Calculated properties

We ran ωB97M-V//r²SCAN+rVV10 on atomic F adsorbed on hydroxylated monoclinic ZrO2(-111), with 4.5 bridging OH per nm² (coverage 0.75 per nm²) (remark: not checked against measurements; a bond of the surface opens) and found that its binding energy to the surface (negative if bound) is -2.55 eV and its adsorption energy E_ads, with ½ E(F2) as the adsorbate reference is -1.73 eV.
We ran r²SCAN+rVV10 on HNMe2 adsorbed on bare Rh(111) (coverage 1.01 per nm², intact) (remark: this method missed its lab check) and found that its binding energy to the surface (negative if bound) is -1.61 eV.
When Hf(NEtMe)4 adsorbed on a free monolayer of WSe2 (intact molecule, surface coverage 0.66 nm^-2) is calculated with rev-vdW-DF2//r²SCAN+rVV10 (remark: not checked against measurements), the binding energy to the surface (negative if bound) is -0.79 eV.
When adsorbed SiO on Mo(321) is calculated with RPBE//rev-vdW-DF2 (remark: the same calculation in rev-vdW-DF2 missed its lab check), the ΔE_ads (negative for stable adsorption) is -3.88 eV and the formation energy (gas-phase references: H2O, SiH4, H2) is -2.53 eV.
We ran r²SCAN+rVV10 on SiPh(OMe)3 adsorbed on α-cristobalite SiO2(101) with 4.9 single silanols per nm² (intact molecule, surface coverage 0.61 nm^-2) (remark: this method missed its lab check) and found that its binding energy to the surface (negative if bound) is -1.12 eV.
When CH3C(CH3)O on Si-terminated C54-TiSi2(111) is calculated with optB88-vdW//rev-vdW-DF2 (remark: the same calculation in rev-vdW-DF2 missed its lab check), the ΔE_ads (negative for stable adsorption) is -1.22 eV and the formation energy (gas-phase references: CH4, H2O, H2) is 1.59 eV.
When RuCpEt(CO)2 adsorbed on amorphous Al2O3 with 7.2 OH per nm² (coverage 0.90 per nm², intact) is calculated with HSE06-D3//r²SCAN+rVV10 (remark: not checked against measurements; one small patch, and a learned potential made the glass; the surface is metastable, as it has a lower form), the binding energy to the surface (negative if bound) is -1.07 eV.
We ran RPBE-D3//r²SCAN+rVV10 on SiH3 adsorbed on Si(100)-(2×1), with one Cl on each dimer atom (coverage 0.85 per nm², intact) (remark: not checked against measurements; a self-trapped state could be lower; the gap nearly closes, so it's sensitive to the cell and method; at best metastable, as a reacted form is lower in r2SCAN+rVV10) and found that its binding energy to the surface (negative if bound) is -0.32 eV.
We ran RPBE-D3//r²SCAN+rVV10 on Ru(EtCp)2 adsorbed on fluorinated wurtzite ZnO(10-10), with 11.9 F per nm² (coverage 0.50 per nm², intact) (remark: not checked against measurements; the surface is metastable, as it has a lower form; a bond of the surface opens) and found that its binding energy to the surface (negative if bound) is -1.40 eV.
When atomic H adsorbed on fluorinated monoclinic HfO2(001), with 7.6 bridging F per nm² (adsorbate loading of 0.95 per nm²) is calculated with r²SCAN+rVV10 (remark: not checked against measurements; one of several forms of this termination; the surface is metastable, as it has a lower form), the binding energy to the surface (negative if bound) is -0.82 eV and the adsorption energy E_ads, with ½ E(H2) as the adsorbate reference is 1.51 eV.
When Ir(acac)3 on Ir(111) (acac: acetylacetonate) is calculated with optB88-vdW//rev-vdW-DF2 (remark: the same calculation in rev-vdW-DF2 missed its lab check), the ΔE_ads (negative for stable adsorption) is -2.22 eV and the formation energy referenced to solid Ir and gas-phase CH4, H2O and H2 is 14.46 eV.
When CH3CH2CH3 adsorbed on Ni(111) is calculated with optB88-vdW//rev-vdW-DF2 (remark: the same calculation in rev-vdW-DF2 missed its lab check), the ΔE_ads (negative for stable adsorption) is -0.44 eV and the energy of formation from CH4(g) and H2(g) is 0.90 eV.
When (hexafluoroacetylacetonato)(vinyltrimethylsilane)copper adsorbed on bare Cu(111) (coverage 0.67 per nm², intact) is calculated with r²SCAN+rVV10 (remark: this method missed its lab check; partly dissociated, with a bond stretched by over 18%), the binding energy to the surface (negative if bound) is -1.70 eV.
We ran r²SCAN+rVV10 on pyrrole adsorbed on bare anatase TiO2(101) (intact molecule, surface coverage 0.86 nm^-2) and found that its binding energy to the surface (negative if bound) is -0.89 eV.
We ran rev-vdW-DF2 on CH3I(ads) on TiSi(210) (Si-term., b < c < a) (remark: this method missed its lab check) and found that its ΔE_ads (negative for stable adsorption) is -0.93 eV and its formation energy (gas-phase references: CH4, HI, H2) is -0.27 eV.
We ran RPBE-D3//r²SCAN+rVV10 on CH4 adsorbed on a β-Si3N4(0001) surface terminated with 6.0 OH nm⁻² and 6.0 NH nm⁻² (intact molecule, surface coverage 0.67 nm^-2) (remark: not checked against measurements; the surface is metastable, as it has a lower form) and found that its binding energy to the surface (negative if bound) is -0.16 eV.